We ran r2SCAN on an O atom (bonded to 4 In; 3.18 Å from the defect) at an O vacancy holding one H (charge +1; as H on metal; the missing O was bonded to 3 In; nearest metals In at 1.9 Å, In at 2.0 Å, In at 2.1 Å, In at 3.6 Å and In at 3.7 Å) in non-crystalline In-Zn oxide of metal composition In:Zn = 5:1 (remark: not checked against measurements; a learned potential made the glass; without the cell's charged background, about 0.2 eV higher per unit of positive charge; with the core hole its sign may differ) and found that its O 1s XPS binding energy shift (initial-state approximation) referenced to the mean of all O sites in the defect-free film is 0.42 eV and its O 1s binding energy shift without final-state effects, relative to the same atom in the absence of the defect is -0.05 eV. When an O atom (bonded to 3 In and 1 Zn; 3.85 Å from the defect) at interstitial H (charge -1; as H on metal; nearest metals In at 1.7 Å, In at 2.0 Å, In at 3.1 Å, In at 3.5 Å and Ga at 3.7 Å) in amorphous In-Ga-Zn-O (In:Ga:Zn = 10:1:1) is calculated with r2SCAN (remark: not checked against measurements; a learned potential made the glass; usually not the lowest form at this charge; without the cell's charged background, about 0.2 eV higher per unit of positive charge; with the core hole its sign may differ), the O 1s XPS binding energy shift (initial-state approximation) referenced to the mean of all O sites in the defect-free film is 0.28 eV and the O 1s binding energy shift without final-state effects, relative to the same atom in the absence of the defect is -0.02 eV. When an O atom (bonded to 4 In; 3.40 Å from the defect) at an O vacancy holding one H (charge -1; as H on metal; the missing O was bonded to 3 In and 1 Zn; nearest metals In at 2.0 Å, In at 2.0 Å, Zn at 2.3 Å, In at 2.7 Å and Zn at 3.2 Å) in amorphous In-Ga-Zn oxide (In:Ga:Zn = 4:2:3) is calculated with r2SCAN (remark: not checked against measurements; a learned potential made the glass; it may ionize in a larger cell; metals trap two of the electrons, and in HSE06 such forms are almost never as stable as charge +1; without the cell's charged background, about 0.2 eV higher per unit of positive charge; with the core hole its sign may differ), the O 1s XPS binding energy shift (initial-state approximation) referenced to the mean of all O sites in the defect-free film is 0.58 eV and the O 1s binding energy shift without final-state effects, relative to the same atom in the absence of the defect is -0.02 eV. We ran r2SCAN on an O atom (bonded to 3 Ga; 3.81 Å from the defect) at an O vacancy holding two H (charge +2; as one H on metal and a hydroxyl; the missing O was bonded to 3 Ga; nearest metals Ga at 1.9 Å, Ga at 2.3 Å, Ga at 2.5 Å, Ga at 2.7 Å and Ga at 2.9 Å) in Ga2O3 (amorphous) (remark: not checked against measurements; a learned potential made the glass; without the cell's charged background, about 0.2 eV higher per unit of positive charge; with the core hole its sign may differ) and found that its O 1s XPS binding energy shift (initial-state approximation) referenced to the mean of all O sites in the defect-free film is -0.22 eV and its O 1s binding energy shift without final-state effects, relative to the same atom in the absence of the defect is -0.08 eV. When an O atom (bonded to 1 In and 2 Ga; 3.01 Å from the defect) at an O vacancy (charge +2; the missing O was bonded to 1 In, 2 Ga and 1 Zn; nearest metals Zn at 2.2 Å, Ga at 2.3 Å, Ga at 2.3 Å, In at 2.5 Å and Ga at 3.3 Å) in amorphous In-Ga-Zn-O (In:Ga:Zn = 2:3:1) is calculated with r2SCAN (remark: not checked against measurements; a learned potential made the glass; includes a lasting rearrangement of the glass; without the cell's charged background, about 0.2 eV higher per unit of positive charge; with the core hole its sign may differ), the O 1s XPS binding energy shift (initial-state approximation) referenced to the mean of all O sites in the defect-free film is 0.43 eV and the O 1s binding energy shift without final-state effects, relative to the same atom in the absence of the defect is 0.21 eV. When an O atom (bonded to 2 Ga and 1 Zn; 2.76 Å from the defect) at an O vacancy with one H 2.4 Å away (charge -1; as H on metal; the missing O was bonded to 3 Ga; the metals nearest to the vacant site are Ga at 1.4 Å, Zn at 2.0 Å, Ga at 2.3 Å, Zn at 3.0 Å and Ga at 3.2 Å) in amorphous In-Ga-Zn oxide (In:Ga:Zn = 1:2:1) is calculated with r2SCAN (remark: not checked against measurements; a learned potential made the glass; metals trap two of the electrons, and in HSE06 such forms are almost never as stable as charge +1; without the cell's charged background, about 0.2 eV higher per unit of positive charge; with the core hole its sign may differ), the O 1s XPS binding energy shift (initial-state approximation) referenced to the mean of all O sites in the defect-free film is -0.21 eV and the O 1s binding energy shift without final-state effects, relative to the same atom in the absence of the defect is 0.35 eV. When an O atom (bonded to 3 Ga; 3.16 Å from the defect) at interstitial H (charge +1; as a hydroxyl; nearest metals Ga at 2.4 Å, Zn at 2.6 Å, Zn at 2.6 Å, Ga at 2.6 Å and Zn at 2.7 Å) in non-crystalline Ga-Zn oxide of metal composition Ga:Zn = 1:1 is calculated with r2SCAN (remark: not checked against measurements; a learned potential made the glass; without the cell's charged background, about 0.2 eV higher per unit of positive charge; with the core hole its sign may differ), the O 1s XPS binding energy shift (initial-state approximation) referenced to the mean of all O sites in the defect-free film is 1.03 eV and the O 1s binding energy shift without final-state effects, relative to the same atom in the absence of the defect is 0.20 eV. When an O atom (bonded to 3 In; 3.69 Å from the defect) at an O vacancy holding one H (charge -1; as H on metal; the missing O was bonded to 2 In and 2 Zn; nearest metals Zn at 1.7 Å, In at 1.9 Å, Zn at 2.2 Å, In at 2.4 Å and Zn at 3.3 Å) in amorphous In-Ga-Zn oxide (In:Ga:Zn = 3:1:1) is calculated with r2SCAN (remark: not checked against measurements; a learned potential made the glass; it may ionize in a larger cell; metals trap two of the electrons, and in HSE06 such forms are almost never as stable as charge +1; without the cell's charged background, about 0.2 eV higher per unit of positive charge; with the core hole its sign may differ), the O 1s XPS binding energy shift (initial-state approximation) referenced to the mean of all O sites in the defect-free film is -0.22 eV and the O 1s binding energy shift without final-state effects, relative to the same atom in the absence of the defect is -0.15 eV.